formula & theory & E − E$_{start}$ [eV] \\
\hline
Si: silicon with 3 Au added and 1 Si removed, in charge state −1, structure 569afd & PBEsol & -0.12 \\